[CCSD(T)//ωB97X-D3(BJ)] gaseous TaOI, name: iodooxotantalum (remark: not checked against measurements; a ground state's spin is unsure; probably a little low, as the bonds to iodine come out too short): EA_v = 1.90 eV
[ωB97M-V//ωB97X-D3(BJ)] gaseous LuI, name: lutetium monoiodide (remark: not checked against measurements; includes a large, rough spin-orbit shift; probably a little low, as the bonds to iodine come out too short): EA_v = 0.21 eV
[r²SCAN-D4//ωB97X-D3(BJ)] gaseous RhO2, name: rhodium dioxide (remark: not checked against measurements): EA_v = 2.42 eV, AEA = 2.53 eV
[CCSD(T)//ωB97X-D3(BJ)] gaseous IrHCl, name: chlorohydridoiridium (remark: not checked against measurements; not a one-electron transition, so may not be a spectrum's first strong band): EA_v = 1.75 eV
[r²SCAN-D4//ωB97X-D3(BJ)] gaseous LaF, name: lanthanum monofluoride (remark: not checked against measurements): EA_v = 0.72 eV, AEA = 0.70 eV, vertical electron detachment energy of the anion = 0.79 eV
[PBE0-D3(BJ)//ωB97X-D3(BJ)] gaseous SnCl2I2, name: dichlorodiiodotin (remark: not checked against measurements; probably a little low, as the bonds to iodine come out too short): EA_v = 1.69 eV, vertical electron detachment energy of the anion = 3.39 eV
[r²SCAN-D4//ωB97X-D3(BJ)] gaseous AuBr, name: gold monobromide (remark: not checked against measurements): EA_v = 2.16 eV, AEA = 2.27 eV, vertical electron detachment energy of the anion = 2.49 eV
[r²SCAN-D4//ωB97X-D3(BJ)] gaseous NiCpH, name: (cyclopentadienyl)hydridonickel (remark: not checked against measurements; the double hybrid and the other functionals disagree): EA_v = 1.01 eV, AEA = 1.09 eV